Simulation summary

Os2Se3Te (P3m1) | LDA | density of states within about 0.2 eV of the Fermi level: 0.760 states/eV per atom
MoW3S4Te4 (P3m1, trigonal) | r2SCAN+D3(BJ) | formation energy: -0.51 eV/atom
In2NiCo (P4/mmm, tetragonal), +2% isotropic strain within the (100) plane | r2SCAN (remark: doubtful) | energy relative to the unstrained cell: 5.820 meV/atom | mean in-plane stress, positive in tension: 3.138 GPa
silver (Ag) (R-3m, rhombohedral), under an applied pressure of 4 GPa | WC | density of states within about 0.2 eV of the Fermi level: 0.277 states/eV per atom | mean Fermi velocity: 12.96 10⁵ m/s